Computed values

According to r2SCAN+rVV10, RbTlCl4 in I41/a has a volume of 31.8 Å³ per atom. According to r²SCAN, CsOsWO6 in Imma has a density of 7.40 g/cm³ and a cohesive energy of 5.67 eV/atom. According to r2SCAN+U, Fe2AsF3 in P-1 has a net moment of 0.00 μB per atom. At the r²SCAN level, NbRh3Be in Pm-3m shows a net moment of 0.00 μB per atom. According to r²SCAN, alpha-K2AgF4 has an energy of formation of -2.29 eV per atom. According to GGA-PBE, tetragonal NdIrSi3 in I4mm, tetragonal has a density of 7.81 g/cm³, an energy above competing phases of -47 meV/atom and a states at Fermi level of 0.30 per eV per atom. At the derived from G0W0@HSE06 level, tetragonal CsSrAs in P4/nmm, tetragonal (start: HSE06) shows a widening of HSE06's gap by G0W0 of 0.59 eV. According to r²SCAN, hexagonal CsPbO(CO3) in P-6, hexagonal has a density of 5.74 g/cm³, an energy above competing phases of 65 meV/atom and a cohesive energy of 4.70 eV/atom. According to r²SCAN, monoclinic Na4CuMn5O10 in C2/m, monoclinic has an energy of formation of -1.92 eV per atom. At the GGA-PBE level, rock-salt ScN in Fm-3m, cubic shows a net moment of 0.00 μB per atom. At the r2SCAN+D4 level, P2Br3Cl4 in R3 shows a volume of 31.9 Å³ per atom. According to HSE, tetragonal AuInS2 in I-42d, tetragonal has a theoretical least direct gap of 0.31 eV. According to rev-vdW-DF2, hexagonal LiErS2 in P63/mmc, hexagonal (remark: 4f moments left out) has a net moment of 0.00 μB per atom. According to r2SCAN+rVV10, orthorhombic InOI in Pmmn, orthorhombic has an energy of formation of -1.30 eV per atom. At the r²SCAN level, rhombohedral Sc6UO12 in R-3, rhombohedral shows an energy of formation of -3.74 eV per atom. At the r2SCAN+U level, Li2FeSiO4 in P4/nmm shows a density of 2.99 g/cm³.